C9H11NS3 (P1, No. 1) by r2SCAN+D3(BJ) (remark: doubtful) → CBM effective mass 3.14 m_e
GeBi2Te4 (R-3m, No. 166), +2% (10-10) biaxial strain by LDA → mh* (harmonic average over directions) 0.293 m_e